Calculated properties

Q: What does DFT-r2SCAN give for molybdenum iron boride in Immm?
A: The absorption cross section per particle volume (C_abs/V) for a small sphere immersed in water, 400 to 700 nm is 12 μm²/μm³ and the absorption cross section per particle volume (C_abs/V) for a small sphere immersed in water, 700 to 1350 nm is 3.4 μm²/μm³.

Task: estimate the DFT-r2SCAN result for CaRh₂Ge₂ (calcium rhodium germanide) in P4/nmm.
Answer: computed band gap 0.00 eV